r2SCAN predicts that the neutral C interstitial (C_i) in Ca2AgGa5 intermetallic (P21/m) (32-atom cell, chemical potentials of the pure elements) has a defect formation energy of 2.51 eV.

r2SCAN+SOC predicts that a neutral Zr vacancy (site 1 of 2) in Zr3TiN4 (I4/mmm) (32-atom cell, from the pure elements) (remark: doubtful: it includes the strain energy of another functional's geometry) has a defect formation energy of 3.16 eV.

PBEsol predicts that a neutral Ru-on-Ti antisite in Ti2Ru3IrAl2 (P4/mmm) (32-atom cell, from the pure elements) has a defect formation energy of 2.53 eV.

r2SCAN predicts that a neutral vacancy on the Ag sublattice (VAg) (site 3 of 4) in Ag9Al2Sn intermetallic (P4/mmm) (24-atom cell, chemical potentials of the pure elements) has a defect formation energy of 0.83 eV.

PBEsol predicts that a neutral vacancy on the F sublattice (VF) (2-fold site) in Ra2MgF6 (radium magnesium fluoride) (I4/mmm) (45-atom cell, chemical potentials of the pure elements) has a defect formation energy of 6.52 eV.

optPBE-vdW gives a neutral Se interstitial in KCr5Se8 (C2/m) (28-atom cell, from the pure elements) (remark: doubtful: it includes the strain energy of another functional's geometry) a defect formation energy of 1.94 eV.

HSE06 predicts that a neutral Mg vacancy (next to 6 Mg and 4 Rh) in CaMg8Rh4 (C2/m) (26-atom cell, from the pure elements) (remark: doubtful: it includes the strain energy of another functional's geometry) has a defect formation energy of 1.84 eV.

optB88-vdW gives a neutral Ga vacancy (site 4 of 4) in In2Ga4PAs5 (P3m1) (36-atom cell, from the pure elements) (remark: doubtful: it includes the strain energy of another functional's geometry) a defect formation energy of 1.36 eV.

MS1 predicts that a neutral vacancy on the Al sublattice (VAl) (site 2 of 5) in ordered AlAs0.4Sb0.6 (Cm) (70-atom cell, chemical potentials of the pure elements) (remark: doubtful: it includes the strain energy of another functional's geometry) has a defect formation energy of 4.00 eV.

HSE06+D3(BJ) gives a neutral Te interstitial in TeBr4 (P-1) (30-atom cell, Br-rich) (remark: doubtful: it includes the strain energy of another functional's geometry) a defect formation energy of 3.67 eV.

r2SCAN+D3(BJ)-ATM+SOC gives a neutral Al-on-As antisite in InAlPAs (P-4m2) (32-atom cell, from the pure elements) a defect formation energy of 3.30 eV.

PET-OMat-S (machine-learned potential) gives a neutral Pt vacancy (site 1 of 4) in Hf2Pt9Ga (P4/mmm) (24-atom cell, from the pure elements) a defect formation energy of 1.37 eV.

PBEsol predicts that neutral Ga on the Al site (GaAl) (site 3 of 7) in Al7As4GaSb4 (R3m) (48-atom cell, chemical potentials of the pure elements) has a defect formation energy of 0.06 eV.

PBEsol predicts that a neutral F interstitial in Lu6RuO12 (R-3) (38-atom cell, from the pure elements) (remark: doubtful: a reported test of magnetic order or of stability may not show what is said of it) has a defect formation energy of -1.15 eV.

r2SCAN+SOC gives the neutral N interstitial (N_i) in Ni4Ga3Ge (nickel gallium germanide) (R3) (32-atom cell, chemical potentials of the pure elements) (remark: doubtful: it includes the strain energy of another functional's geometry) a defect formation energy of 2.98 eV.

PBEsol gives a neutral vacancy on the Al sublattice (VAl) in B2 AlY (32-atom simulation cell, Al-rich chemical potentials) a defect formation energy of 1.36 eV.

HSE06+D3(BJ) gives a neutral vacancy on the Nb sublattice (VNb) (site 3 of 4) in Nb4MoS10 (niobium molybdenum sulfide) (R3m) (45-atom cell, chemical potentials of the pure elements) (remark: doubtful: it includes the strain energy of another functional's geometry) a defect formation energy of 5.88 eV.

PBEsol predicts that a neutral vacancy on the Hf sublattice (VHf) in HfMnIr2 intermetallic (Fm-3m) (32-atom cell, chemical potentials of the pure elements) has a defect formation energy of 4.50 eV.

rVV10 gives neutral Cu on the Pd site (CuPd) in NbPdCu4 intermetallic (F-43m) (24-atom cell, chemical potentials of the pure elements) (remark: doubtful: it includes the strain energy of another functional's geometry) a defect formation energy of 1.06 eV.

r2SCAN predicts that neutral Mg on the Fe site (MgFe) in MgFeRhPt intermetallic (F-43m) (32-atom cell, chemical potentials of the pure elements) has a defect formation energy of -1.27 eV.

PBEsol predicts that neutral Mn on the As site (MnAs) in CsMnAs (cesium manganese arsenide) (P4/nmm) (24-atom cell, chemical potentials of the pure elements) (remark: doubtful: this method may have relaxed the cell to another structure than the given one) has a defect formation energy of 4.48 eV.

BEEF-vdW predicts that neutral Pb on the Se site (PbSe) (site 3 of 3) in Pb3SnSe4 (lead tin selenide) (Pmn21) (32-atom cell, chemical potentials of the pure elements) (remark: doubtful: it includes the strain energy of another functional's geometry) has a defect formation energy of 2.58 eV.

HSE06 gives a neutral H interstitial in TlMnSbI6 (P312) (27-atom cell, from the pure elements) (remark: doubtful: it includes the strain energy of another functional's geometry) a defect formation energy of 1.62 eV.

LDA gives the neutral O self-interstitial (O_i) in TiMn2O6 (titanium manganese oxide) (P-31m) (27-atom cell, chemical potentials of the pure elements) (remark: not the ground state; doubtful: it includes the strain energy of another functional's geometry) a defect formation energy of 2.54 eV.